Within DFT-r2SCAN, a neutral cobalt vacancy (site 2 of 4) in Co$_{8}$W$_{2}$NbTa in P3m1 (simulation box of 36 atoms) is found to have a mean outward shift of the defect site's first shell of neighbours of -0.079 Å and a largest shift of a host atom of 0.088 Å.
Within DFT-r2SCAN, Ba3YHf2O9 in P-3m1 is found to have a formation energy of -3.43 eV per atom.
The (100) surface of SrAgTeF in P4/nmm (6.4 Å film) was studied in GW (G0W0 from r2SCAN), where its calculated smallest direct gap equals 2.092 eV.
Within BEEF-vdW, a slab cut parallel to the (010) plane of CuP$_{4}$ (approx. thickness 7 Å, As instead of the outermost P) is found to have a calculated band gap of 0.00 eV.
A neutral manganese vacancy (site 2 of 2) in Mn$_{2}$YSi in R3m (32-atom supercell, referenced to the pure elements) was studied in DFT-r2SCAN (remark: doubtful), where its formation energy equals -2.77 eV.
CuNaC$_{2}$ in P4/mmm was studied in DFT-PBEsol, where its lowest optical phonon at the zone centre (negative if imaginary) equals 93.42 cm⁻¹.
The (110) surface of Ir3Zn7 in C2/m (14.7 Å film) was studied in TASK, where its density of states within about 0.2 eV of the Fermi level equals 0.274 states/eV per atom.
NiNbSi in Pnma was studied in DFT-r2SCAN, where its volume equals 13.4 Å³ per atom.
The (100) surface of Sr3Ga4 in Immm (10.7 Å film) was studied in r2SCAN+D3(BJ)-ATM, where its density of states within about 0.2 eV of the Fermi level equals 0.703 states/eV per atom.
Within DFT-PBEsol, HgGeSe in P3m1 is found to have a lattice constant a of 3.832 Å and a lattice constant c of 5.497 Å.
Within DFT-HSE06, the (110) surface of NbWO4 in I41md (7.3 Å film) (remark: doubtful: it includes the strain energy of another functional's geometry) is found to have a surface energy of 1.20 J/m².
Mg5Pt20Zn13Sn2 in I4 (close pair) was studied in DFT-HSE06 (remark: doubtful: it includes the strain energy of another functional's geometry), where its interaction energy of the pair (negative for attraction) equals 0.223 eV.
Neutral boron in an interstitial position in Ga$_{3}$MgBa in I-4m2 (25-atom supercell, referenced to the pure elements) was studied in DFT-HSE06 (remark: doubtful: it includes the strain energy of another functional's geometry), where its formation energy equals 2.28 eV.
The (100) surface of NiRb$_{2}$H$_{4}$ in I4/mmm (11.7 Å thick film) was studied in DFT-PBEsol, where its ionization potential equals 3.26 eV.
Within PET-MAD-S 1.6 (machine-learned potential), the (10-10) surface of BiSnCs in P6$_{3}$mc (7.9 Å thick film) is found to have a surface energy of 0.40 J/m².
Cu$_{3}$LaP$_{2}$ in C2/m was studied in DFT-PBEsol, where its calculated band gap equals 0.00 eV.
Within DFT-r2SCAN, Cu$_{6}$Y$_{2}$Ca in P6/mmm is found to have a lattice constant a of 7.271 Å and a lattice constant c of 3.633 Å.
Within DFT-PBEsol, a neutral Ti vacancy (site 4 of 5) in Ti12PtIn3 in P4/mmm (32-atom cell, from the pure elements) is found to have a formation energy of 1.72 eV.
Within vdW-DF3-opt2, Sc3C2 in R-3c is found to have a density of states within about 0.4 eV of the Fermi level of 0.674 states/eV per atom.
Within DFT-r2SCAN, a neutral Te vacancy (next to 4 Zn) in MgZn3S3Te in P3m1 (48-atom cell) is found to have a mean outward shift of the defect site's first shell of neighbours of -0.399 Å and a largest shift of a host atom of 0.665 Å.
Within DFT-HSE06, a neutral oxygen vacancy (site 2 of 3) in ferrous sulphate in Pmn2$_{1}$ (24-atom supercell, referenced to the pure elements) (remark: not the ground state) is found to have a formation energy of 2.56 eV.
Hf$_{3}$N in P6$_{3}$22 was studied in SCAN, where its density of states within about 0.4 eV of the Fermi level equals 0.491 states/eV per atom.
The (0001) surface of Sn$_{4}$AuPd$_{2}$ in R-3m (9.2 Å thick film) was studied in optB86b-vdW (remark: doubtful: it includes the strain energy of another functional's geometry), where its surface energy equals 0.98 J/m².
Within r2SCAN+rVV10, a calcium substitutional on tin in 4H-tin(IV) sulfide (on 1 of 8 sublattice sites) (remark: doubtful) is found to have a net spin moment of the cell of 1.56 μB and a largest spin moment on one atom of 0.171 μB.